Calculations on a Zn atom (bonded to 4 O; 3.52 Å from the defect) at an O vacancy (charge +2; the missing O was bonded to 1 In, 1 Ga and 2 Zn; nearest metals Zn at 2.1 Å, Zn at 2.2 Å, In at 2.4 Å, Ga at 2.5 Å and In at 3.0 Å) in amorphous In-Ga-Zn oxide (In:Ga:Zn = 2:1:3) with LAK on r2SCAN geometries (remark: such values missed their lab check; a learned potential made the glass) yield a quadrupole coupling C_Q of ⁶⁷Zn of -5.2 MHz. Calculations on the reaction Me-amd* + O* → CH3NC(CH3)NCH2* + OH* on Rh(111) (Me-amd: N,N'-dimethylacetamidinate) with optB88-vdW//rev-vdW-DF2 (remark: the same calculation in rev-vdW-DF2 missed its lab check) yield an activation barrier from the separately adsorbed reactants of 1.26 eV. With CCSD(T)//ωB97X-D3(BJ), we obtain for the reaction PtOBr(g) + e⁻ → PtBr(g) + O⁻(g) (remark: not checked against measurements; some of this molecule's thresholds have a large triples correction; a ground state's spin is unsure) a thermochemical threshold energy at 0 K of 2.59 eV. Calculations on a Zn atom (neighbours O at 2.00, 2.03 and 2.03 Å; H at 1.60 Å; nearest metal Zn at 2.79 Å; 1.6 Å from the defect) at interstitial H (charge -1; as H on metal; nearest metals Zn at 1.6 Å, Zn at 1.8 Å, Zn at 2.8 Å, Zn at 3.2 Å and Ga at 3.3 Å) in amorphous oxide of Ga and Zn in the atomic ratio 1:2 with LAK ΔSCF on r2SCAN geometries (remark: not checked against measurements; a learned potential made the glass; usually not the lowest form at this charge; includes a lasting rearrangement of the glass; without the cell's charged background, about 0.2 eV higher per unit of positive charge) yield a core-level Zn 2p binding-energy shift (relative to its element's mean in the defect-free film) of 0.51 eV. With HSE06 on r2SCAN geometries, we obtain for the (111) CTB in AlP [F4̄3m, #216] (rotation twin) a step in an electron's potential energy across the fault (going towards the cation face) of 0.036 eV. Calculations on an N vacancy near the interface of pseudomorphic Al₀.₂₅Ga₀.₇₅N on GaN(0001) (4.1 Å into the Al0.25Ga0.75N from interface 2, the N face, (000-1), of GaN against Al0.25Ga0.75N, at a site bonded to 1 Al + 3 Ga) with DFT-HSE06 (remark: one site in one model; a metastable level; this method missed its lab check) yield a transition level above valence band of Al0.25Ga0.75N (+2/+1) of 0.62 eV and a transition level below conduction band of Al0.25Ga0.75N (+2/+1) of 3.10 eV. With DD-RSH-CAM, we obtain for Siᵢ in Pb₂ZrTiO₆ [R3m, #160] (remark: a lower state may be missing; this method missed its lab check) a transition level above valence band (+4/+2) of 3.37 eV and a transition level below conduction band (+4/+2) of 1.02 eV. With PBE0-D3(BJ)//ωB97X-D3(BJ), we obtain for the reaction RhOCl(g) + e⁻ → RhO(g) + Cl⁻(g) (remark: not checked against measurements) a thermochemical threshold energy at 0 K of -0.25 eV. Calculations on NiSi₂ [Fm3̄m, #225] (0.2 at.% Si-rich) with PBEsol + transition-state theory with r2SCAN vibrations (remark: the same calculation in r2SCAN missed its lab check on diffusion in compounds; which defect holds an off-stoichiometry is unsure; leaves out a mechanism that could be faster) yield a Arrhenius activation energy at 300 °C of the net-transport (not tracer) diffusivity of Ni of 2.21 eV, a log10 of the net-transport (not tracer) diffusivity of Ni in cm²/s at 100 °C of -32.2, a log10 of the net-transport (not tracer) diffusivity of Ni in cm²/s at 300 °C of -21.7 and a log10 of the net-transport (not tracer) diffusivity of Ni in cm²/s at 400 °C of -18.8. With r2SCAN + T-matrix and Boltzmann transport, we obtain for Mo_Ga in GaAs (defect charge -1, carrier-phonon scattering not included) (remark: this method missed its lab check on dopants that give free carriers; the defect's scattering is probably a little low; the change in the bonds probably reaches beyond the atoms calculated) a threshold defect concentration (lowering the lattice thermal conductivity at 300 K by 10%) of 5.5e+19 cm⁻³ and a threshold defect concentration (lowering the lattice thermal conductivity at 300 K by 50%) of 8.1e+20 cm⁻³. Calculations on InMe3 adsorbed on fluorinated wurtzite ZnO(10-10), with 11.9 F per nm² (non-dissociative adsorption, θ = 0.75 nm⁻²) with r2SCAN+rVV10 (remark: not checked against measurements; partly dissociated, with a bond stretched by over 18%; the surface is metastable, as it has a lower form; at best metastable, as a reacted form is lower in r2SCAN+rVV10; a bond of the surface opens) yield an adsorption energy (negative if bound) of -1.47 eV. Calculations on an O atom (bonded to 1 In, 2 Ga and 1 Zn; 3.96 Å from the defect) at interstitial H (charge +1; as a hydroxyl; nearest metals Ga at 2.4 Å, In at 2.6 Å, In at 2.8 Å, Zn at 2.9 Å and Ga at 3.1 Å) in amorphous phase of InGaZnO₄ (270 K/ps quench) with LAK on r2SCAN geometries (remark: such values missed their lab check; a learned potential made the glass) yield a quadrupole coupling C_Q of ¹⁷O of -2.89 MHz. With ωB97M-V//r2SCAN+rVV10, we obtain for EtSH adsorbed on hydroxylated anatase TiO2(001), with 4.7 terminal OH per nm² (non-dissociative adsorption, θ = 0.78 nm⁻²) (remark: not checked against measurements; the real surface's reconstruction is left out) an adsorption energy (negative if bound) of -0.64 eV. Calculations on the reaction Hf(NMe2)4 → C8H23HfN4* + H* (by C-H scission; Hf(NMe2)4 = tetrakis(dimethylamido)hafnium) on bare platinum(111) (1.07 nm² supercell) with RPBE//r2SCAN+rVV10 (remark: r2SCAN+rVV10 missed its lab check on barriers; its electronic state is in doubt) yield an activation barrier (from the adsorbed state) of 0.79 eV and a transition-state energy (relative to the separated reactants) of 0.59 eV. Calculations on N at a subsurface interstitial site of the Ni/Si-terminated NiSi(111) surface (axes b < a < c, the most weakly bound atom of an adsorbed layer of 10.4 N atoms/nm² (8 per cell), with the others left on the surface, most stable site up to 2.15 Å deep) with BEEF-vdW on rescaled rev-vdW-DF2 geometries (remark: the same calculation in rev-vdW-DF2 missed its lab check on pure metals; a whole plane shifted sideways, so it may depend on the slab's size; metastable, as a structure with a displaced host atom lies lower) yield an energy relative to N on the surface of 0.46 eV. With scalar-relativistic CCSD(T), we obtain for an isolated neutral Ti–Kr atom pair (lowest electronic state found, relative to the separated-atom limit) (remark: not checked against measurements) an interaction energy (2.6 Å apart) of 0.610 eV, an interaction energy (2.8 Å apart) of 0.404 eV and an interaction energy (3 Å apart) of 0.269 eV. With HSE06 on r2SCAN+rVV10 geometries, we obtain for lead-doped Hf₀.₅Zr₀.₅O₂ in the polar Pca2_1 phase, Pb on 6.25% of cation sites with compensating V_O on 3.12% of O sites (unstressed, disorder represented by a single Hf₁₅Zr₁₅Pb₂O₆₂ quasirandom cell) (remark: not checked against measurements) a computed band gap (counting any defect levels) of 4.01 eV. With DFT-PBEsol, we obtain for Liᵢ migration in 4H-SiC (path: the lowest for long-range travel within one plane, charge +1) (remark: a rival form or path lies close; not checked against measurements) a migration volume (positive if pressure raises the barrier) of 1.6 Å³, a slope of the migration barrier with tensile biaxial strain in the (001) plane of -16 meV/%, a slope of the migration barrier with tensile strain under uniaxial stress along [100] (minimum over orientations) of -44 meV/% and a slope of the migration barrier with tensile strain under uniaxial stress along [100] (maximum over orientations) of 13 meV/%. With HISS, we obtain for (W_Ga + F) near the a-SiO₂/a-InGaZnO₄ interface (model 2) (6.8 angstroms inside the InGaZnO₄ (amorphous) from interface 1) (remark: one site in one model; includes a wider rearrangement of the stack; not checked against measurements) a binding energy (positive if bound) relative to a free F atom (Fermi level at the VBM of amorphous InGaZnO4) of 1.18 eV, a binding energy (positive if bound) relative to a free F atom (Fermi level at mid-gap of amorphous InGaZnO4) of 2.96 eV and a binding energy (positive if bound) relative to a free F atom (Fermi level at the CBM of amorphous InGaZnO4) of 4.74 eV. With ωB97M-V//ωB97X-D3(BJ), we obtain for the gas-phase oxidative addition NbCp(CO)3 + Si2H6 → Nb(SiH3)2Cp(CO)3 a Eckart tunneling factor at the highest transition state (100 °C) of 1, a Eckart tunneling factor at the highest transition state (200 °C) of 1, a Eckart tunneling factor at the highest transition state (300 °C) of 1 and a Eckart tunneling factor at the highest transition state (400 °C) of 1. Calculations on gaseous GeHMe3 (name: trimethylgermane) with binary-encounter-Bethe (BEB) theory on Hartree-Fock orbitals with an ωB97M-V threshold (remark: not checked against measurements) yield a peak total electron-impact ionization cross section of 12.9 Å² and an electron energy at the peak of the ionization cross section of 68 eV. Calculations on the initial uptake of MoCl5 after the inhibitor (dimethylamino)trimethylsilane (100 Pa; a full layer wherever it stays) on pristine Mo(110) compared to a-TiO₂ with a surface OH density of 4.1 per nm² (under 10 Pa of precursor) with transition-state theory on optB88-vdW//r2SCAN+rVV10 (no better than guessing on published processes) (remark: r2SCAN+rVV10 missed its lab check on sticking probabilities; first steps on ideal surfaces, not a film's selectivity; one patch of a glass that a learned potential made; the limits are for a further step that takes 1 s or no time; this approach missed its lab check on selectivity; uptake on Mo(110) may be too high; uptake on TiO2 may be too high) yield a lower limit of log10 of the uptake rate on Mo(110) over that on TiO2 (250 °C) of 5.6, a lower limit of log10 of the uptake rate on Mo(110) over that on TiO2 (400 °C) of 5.5, a lower limit of log10 of the uptake rate on Mo(110) over that on TiO2 (550 °C) of 5.4, a upper limit of log10 of the uptake rate on Mo(110) over that on TiO2 (250 °C) of 8.7, a upper limit of log10 of the uptake rate on Mo(110) over that on TiO2 (400 °C) of 7.9 and a upper limit of log10 of the uptake rate on Mo(110) over that on TiO2 (550 °C) of 7.4. Calculations on Mo(C6H6)2 adsorbed on model native oxide of W: a-WO₃, 4.1 OH nm⁻² (1.46 nm² supercell) with rev-vdW-DF2//r2SCAN+rVV10 (remark: not checked against measurements; a structure isn't fully relaxed; an electron probably moves on adsorption; may be too low, as electrons probably enter the slab's coarsely sampled conduction band; one patch of a glass that a learned potential made; the adsorbed molecule is an ion) yield a molecular adsorption energy (negative if bound) of -1.26 eV. With r2SCAN+rVV10//rev-vdW-DF2, we obtain for the net deposition reaction NbCl₅ (g) + 13⁄4 SiH₂Cl₂ (g) -> NbSi₂ (s) + 5⁄4 SiCl₄ (g) + 13⁄2 HCl (g) (remark: this method missed its lab check, putting depositions too far uphill) an electronic reaction energy of 2.95 eV, a reaction free energy with each gas at 1 bar (200 °C) of 1.02 eV, a reaction free energy with each gas at 1 bar (300 °C) of 0.64 eV and a reaction free energy with each gas at 1 bar (400 °C) of 0.26 eV.